BiSbNb2O8 [I-4, tetragonal]
functional: r2SCAN+D3(BJ)-ATM
relative permittivity εr (electronic contribution, averaged over directions): 6.461
mean long-wavelength refractive index: 2.542
birefringence n∥ − n⊥ relative to the optic axis: -0.184

Sr2ZnO3 [Imm2, orthorhombic]
functional: HLE17
average electron effective mass: 0.46 mₑ